Calculated properties

film of orthorhombic SrNbO3(100) on tetragonal Sn(100); r2SCAN+rVV10; work of separation: 1.89 J/m2; shortest interfacial contact distance: 2.92 angstrom; contact potential difference Φ(SrNbO3) − Φ(Sn): -0.70 eV
film of rhombohedral Ga2O3(01-12) on monoclinic Ta2O5(100); r2SCAN+rVV10; work of separation: 3.00 J/m2; shortest interfacial contact distance: 1.90 angstrom; potential step due to the interface dipole: -1.09 eV